GFN1-xTB (tight binding) gives ordered AlP0.4As0.6 (I-4m2, no. 119) (+2% uniaxial strain along [100], other dimensions held) a strain energy of 3.071 meV per atom and a uniaxial stress σ (positive in tension) of 2.232 GPa. GGA-PBEsol predicts that ordered Sn0.1Ge0.6Si0.3 (Cm, no. 8) (+2.4% uniaxial strain along [100], other dimensions held) has a strain energy of 5.927 meV per atom and a uniaxial stress σ (positive in tension) of 3.373 GPa. GGA-PBE gives a sheet of LaOBiS2 (+3% biaxial strain in its plane) a strain energy of 17.96 meV per atom and a mean normal membrane stress (tension positive) of 5.633 N/m. GFN1-xTB (tight binding) predicts that AlGa5N6 (P31m, no. 157) (+3% biaxial strain in the (0001) plane) has a strain energy of 14.43 meV per atom and a ⟨σ_∥⟩ (tension positive) of 5.659 GPa. PBEsol+D3(BJ)-ATM predicts that hexagonal mercuric oxide (+1.5% uniaxial strain along [1-100], other dimensions held) has a strain energy of 0.673 meV per atom and a uniaxial stress σ (positive in tension) of 0.881 GPa. MACE-MPA-0 (machine-learned potential) predicts that NiCoMn2 (P4/mmm, no. 123) (+2.4% shear strain between [100] and [001]) has a strain energy of 2.811 meV per atom and a shear stress component of 3.058 GPa. EAM (force field) gives CuAl (P-6m2, no. 187) (-1% uniaxial strain along [1-100]) a strain energy of 0.530 meV per atom and a uniaxial stress σ (positive in tension) of -1.313 GPa. PET-MAD-S 1.6 (machine-learned potential) predicts that GeSiO4 (I-4) (+1.5% biaxial strain in the (001) plane) has a strain energy of 0.816 meV per atom and a ⟨σ_∥⟩ (tension positive) of 0.612 GPa. GFN1-xTB (tight binding) gives ordered Si0.5Ge0.5 (Cm, no. 8) (-0.8% biaxial strain in the (001) plane) a strain energy of 1.502 meV per atom and a ⟨σ_∥⟩ (tension positive) of -1.314 GPa. r²SCAN gives ZrHf2Sr3O9 (P4/mmm, no. 123) (+3% biaxial strain in the (001) plane) a strain energy of 28.57 meV per atom and a ⟨σ_∥⟩ (tension positive) of 10.45 GPa. PET-OMat-S (machine-learned potential) predicts that ordered NiGe0.25Si0.75 (R3, no. 146) (-3% biaxial strain in the (10-10) plane) has a strain energy of 11.58 meV per atom and a ⟨σ_∥⟩ (tension positive) of -5.096 GPa. GGA-PBEsol predicts that La2NiZnO6 (R-3) (+3% uniaxial strain along [0001]) has a strain energy of 6.047 meV per atom and a uniaxial stress σ (positive in tension) of 5.751 GPa.